DFT results

LDA run on HfZrS4 (C2/m), sheet, 2 layers finished: E_vac − E_VBM = 6.57 eV